Simulation summary

formula, space group, theory, remark, alloy formation enthalpy from the I-4 parent compounds In2GaAlN4 and In2GaScN4 [meV atom⁻¹]
In4Ga2ScAlN8, C2, LDA, doubtful: it includes the strain energy of another functional's geometry, 9.207